Compound & Space group & Functional & Principal component of the electric field gradient at the iron site [×10²¹ V/m²] & EFG asymmetry parameter η at the Fe site & Principal component of the electric field gradient at the tin site [×10²¹ V/m²] & EFG asymmetry parameter η at the Sn site \\
\hline
SnPtFeO6 & P42nm & r2SCAN+U & 3.60 & 0.43 & 7.54 & 0.08 \\